First-principles data

amorphous In-Ga-Zn-O (In:Ga:Zn = 1:1:2), O atom (neighbours Ga at 1.81 Å (which has 4 O), Zn at 1.95 Å (4 O), In at 2.06 Å (4 O); 2.77 Å from the defect) at an O vacancy holding one H (charge 0; as H on metal; the missing O was bonded to 2 Ga and 1 Zn; nearest metals In at 1.9 Å, Zn at 2.2 Å, Ga at 2.7 Å, In at 3.0 Å and Ga at 3.1 Å) by DFT (r2SCAN) (remark: not checked against measurements; a learned potential made the glass; it may ionize in a larger cell; this form is never the stable one in HSE06) -> isotropic ¹⁷O hyperfine coupling -68.1 MHz, principal ¹⁷O hyperfine value (smallest in size) -54.3 MHz, principal ¹⁷O hyperfine value (middle in size) -54.5 MHz, principal ¹⁷O hyperfine value (largest in size) -95.5 MHz